DFT results

- Si at the bcc W Σ19(116)[1-10] STGB, 1.62 at/nm² of solute: PBEsol (remark: the same calculation in r2SCAN missed its lab check) segregation energy at the most favorable segregation site, referenced to the lowest-energy bulk W site (negative means segregation is favorable) -2.07 eV